Simulation summary

Crystal, Method, ¹³C dipolar hyperfine coupling b at C1 [MHz]
"OV⁰ in 3C-SiC with cap Ge and back C at (−0.1, −1.5, +2)% strain", r2SCAN hyperfine tensor, 32.5
"ClV⁺ center in 3C-SiC with a back Sn atom under (−2, −2, −2)% strain", r2SCAN hyperfine tensor, 23.8